Calculated properties

When the reaction SbH3(g) → SbH2* + H* (dissociative adsorption) at the two atoms of one dimer (bare Si and bare Si) on Cl-terminated Si(001)-2×1 (except at the reaction site) (calculated in a cell of 2.36 square nanometers) is calculated with HSE06-D3(BJ)//r2SCAN+rVV10 (remark: r2SCAN+rVV10 missed its lab check on barriers), the energy barrier relative to the adsorbed reactants is 0.49 eV, the ΔE‡ relative to separated reactants is -0.89 eV and the activation energy of the backward reaction is 2.08 eV.

When the reaction MoCp2H2 → MoH(C5H5)2* + H* (MoCp2H2 = bis(cyclopentadienyl)dihydridomolybdenum) on clean Mo(110) (cell footprint 1.12 nm²) is calculated with r2SCAN+rVV10 (remark: this method missed its lab check on barriers; a lower path may exist; the adsorbed molecule has a nearly broken bond; the saddle may be that of another motion), the activation energy from the adsorbed state is 0.33 eV.

When the reaction SiH4(g) + H* → SiH3* + H2(g) (exchange with a surface group; the two bonds swap partners) at a surface Ge atom next to Si on Si(001) surface with a 2×1 surface unit cell and H termination (cell cross-section 2.36 nm² parallel to the surface) is calculated with r2SCAN+rVV10 (remark: not checked against measurements), the activation barrier relative to the adsorbed state is 2.35 eV, the apparent activation energy (TS relative to the separated reactants) is 2.16 eV, the activation energy of the reverse reaction starting from the adsorbed products is 2.48 eV and the overall activation energy, largest rise from any state to a later one, with desorption included is 2.35 eV.

When the reaction O-H* + SiH4 → O-SiH3* + H2 on OH-terminated amorphous SiO$_2$ (4.1 OH nm⁻²) (cell footprint 1.45 nm²) is calculated with ωB97M-V//r2SCAN+rVV10 (remark: r2SCAN+rVV10 missed its lab check on barriers; one patch of a glass that a learned potential made; the slab has a lower form), the activation energy from the adsorbed state is 1.82 eV and the apparent barrier (transition state vs. separated reactants) is 1.45 eV.

When the reaction O-H* + WF6 → O-WF5* + HF on OH-terminated amorphous HfO$_2$ (6.7 OH nm⁻²) (cell footprint 1.19 nm²) is calculated with optB88-vdW//r2SCAN+rVV10 (remark: r2SCAN+rVV10 missed its lab check on barriers; a higher saddle may lie on the way; a lower path may exist; includes a rearrangement of the surface; one patch of a glass that a learned potential made), the activation energy from the adsorbed state is 1.08 eV.

When the reaction Mo(CO)6 → Mo(CO)5* + CO (neutral ligand's displacement) on β-Si$_3$N$_4$(0001) surface with 6.0 NH$_2$/nm² and 6.0 NH/nm² (cell cross-section 1.50 nm² parallel to the surface) is calculated with ωB97M-V//r2SCAN+rVV10 (remark: not checked against measurements), the activation barrier relative to the adsorbed state is 1.36 eV, the apparent activation energy (TS relative to the separated reactants) is 0.91 eV, the activation energy of the reverse reaction starting from the adsorbed products is 0.80 eV and the overall activation energy, largest rise from any state to a later one, with desorption included is 1.36 eV.

We ran optB88-vdW//r2SCAN+rVV10 on the reaction butanal → butanal* (bound by its C and its O) on OH-terminated amorphous Al$_2$O$_3$ (7.2 OH nm⁻²) (cell footprint 1.11 nm²) (remark: r2SCAN+rVV10 missed its lab check on barriers; includes a surface proton's move; one patch of a glass that a learned potential made; the slab has a lower form) and found that its activation energy from the adsorbed state is 0.54 eV.

We ran optB88-vdW//r2SCAN+rVV10 on the reaction nPrCOOH → C4H7O2* + H* (by O-H scission; nPrCOOH = butanoic acid) on clean Ru(0001) (cell footprint 1.01 nm²) (remark: r2SCAN+rVV10 missed its lab check on barriers) and found that its activation energy from the adsorbed state is 0.41 eV and its apparent barrier (transition state vs. separated reactants) is -0.70 eV.

We ran PBE0-D3(BJ) on r2SCAN+rVV10 geometries on the reaction Ta-N + H2O → Ta-OH + H-N of one molecule with one Ta-N bond in glassy Ta$_3$N$_5$ (single reaction site chosen for low E$_{TS}$ and low E$_{product}$, 1.93 Å bond, first shell of attacked Ta: 6 N, of leaving N: 2 Ta, θ(Ta–N–Ta) = 145°) (remark: barely checked against measurements; a learned potential made the glass; other bonds change too; probably about 0.2 eV too low, to judge by coupled cluster on molecules; the search is unsure in glasses with a metal; next to no barrier is left with zero-point energy; the attacked bond doesn't fully break) and found that its transition-state energy above the molecule's lowest state beside the bond is 0.12 eV.

When the reaction CH3O3S* + H2 → MeSO3H + H* at a full inhibitor layer of methanesulfonic acid (bound by MeSO3H → CH3SO3* + ½ H2; 6.1 per nm²) on clean W(110) (cell footprint 1.48 nm²) is calculated with rev-vdW-DF2//r2SCAN+rVV10 (remark: r2SCAN+rVV10 missed its lab check on layers' densities and losses; a higher saddle may lie on the way), the activation energy from the adsorbed state is 1.08 eV and the apparent barrier (transition state vs. separated reactants) is 1.00 eV.

When the reaction Cl* + H* → HCl(g) (recombinative desorption) with one atom from each of two neighbouring top atoms that aren't dimerised (GeH-Cl and GeH-H) on otherwise H-terminated Ge(001)-2×1 with −1.5% in-plane strain (cell cross-section 2.48 nm² parallel to the surface) is calculated with HSE06-D3(BJ)//r2SCAN+rVV10 (remark: r2SCAN+rVV10 missed its lab check on barriers; a lower path may exist), the activation energy is 2.00 eV and the activation energy of the reverse reaction starting from the adsorbed products is 1.63 eV.

We ran r2SCAN+rVV10 on the reaction W(CO)6 → W(CO)5* + CO* on pristine TiN(100) (cell footprint 1.16 nm²) (remark: this method missed its lab check on barriers) and found that its activation energy from the adsorbed state is 0.56 eV and its apparent barrier (transition state vs. separated reactants) is -1.14 eV.

When the reaction Si-N + CH3OH → Si-OCH3 + H-N of one molecule with one Si-N bond in hydrogenated amorphous silicon nitride (SiN:H) with 20% H (modelled as Si44N62H26) (at one 1.76 Å bond picked as typical, with the attacked Si bonded to 4 N, and the leaving N to 3 Si at angles of 120° and 122° to the bond) is calculated with r2SCAN+rVV10 (remark: barely checked against measurements; the glass is a bond-switching model; other bonds change too; probably about 0.2 eV too low, to judge by coupled cluster on molecules; the highest of 2 saddles; the attacked bond doesn't fully break; a higher saddle may lie on the way), the transition-state energy above the molecule's lowest state beside the bond is 2.65 eV.

We ran r2SCAN+rVV10 on the reaction SiHCl(g) → SiHCl* (addition to dangling bonds; the Si atom bridges the two sites) at an atom of a step's edge and the lower terrace's nearest (bare Si and bare C) on otherwise H-covered 4H-SiC(000-1) with bilayer steps (2.62 nm² cell) (remark: this method missed its lab check on barriers; no saddle was found) and found that its reaction barrier referenced to the starting point of the path is 0.00 eV.

When the etch step (*F)2(*O)2(*OH)Zn → the surface without it + ZnF2(g) (ZnF2 leaving; once the site has reacted with 2 HF) on uncovered amorphous InGaZnO$_4$ surface (simulation cell with a 1.16 nm² cross-section parallel to the surface) is calculated with r2SCAN+rVV10 (remark: not checked against measurements; one patch of a glass that a learned potential made; other bonds change too; the products lie above the transition state; the saddle covers only part of the step), the activation energy is 1.12 eV and the overall energy barrier, desorption included (largest energy rise from any state to any later state) is 3.05 eV.

When the reaction benzaldehyde → C7H5O* + H* (by C-H scission) on clean Cu(111) (cell footprint 0.88 nm²) is calculated with RPBE//r2SCAN+rVV10 (remark: r2SCAN+rVV10 missed its lab check on barriers), the activation energy from the adsorbed state is 0.36 eV and the apparent barrier (transition state vs. separated reactants) is 1.88 eV.